DFT results

[r2SCAN+rVV10] a free-standing (001) film of 3 cation layers cut from polar orthorhombic (Pca21) HfO2, polar axis c, with 1 × (F⁻ added on the positive face and O replaced by F on the negative face) per 26 Å² cell (remark: not checked against measurements): surface stress along the cell's 5.01 Å edge (positive if tensile) = 1.74 N/m, surface stress perpendicular to the cell's 5.01 Å edge (positive if tensile) = -0.58 N/m, magnitude of the shear surface stress along the cell's 5.01 Å edge = 2.57 N/m